Simulation summary

With PBEsol on rescaled r²SCAN geometries, we obtain for an added oxygen atom in amorphous Ni₅₅W₄₅ (in one cell, at the highest saddle of the easiest endless path, with nearby atoms W 1.99, W 2.00, W 2.03, Ni 2.28, W 2.39 Å away, without zero-point energy) (remark: not checked against measurements; for H in metallic glasses such barriers are mostly above the measured ones; a learned potential made the glass) a permeability activation energy EΦ per atom referenced to ³O₂(g) of -0.62 eV and an activation energy of the diffusion coefficient of 1.78 eV.